First-principles data

HSE06 predicts that BeCdGe2P4 (I-4) (on the lattice of BeCdSi2P4) has a computed band gap of 1.71 eV. HSE06 predicts that KNaCdSn (F-43m) has a computed band gap of 0.00 eV. r2SCAN50 gives NbCoSi (F-43m) (under uniaxial strain of +1.5% in the [111] direction) a computed band gap of 3.56 eV. M11-L gives Cs2PdH6 (Fm-3m) a computed band gap of 2.75 eV.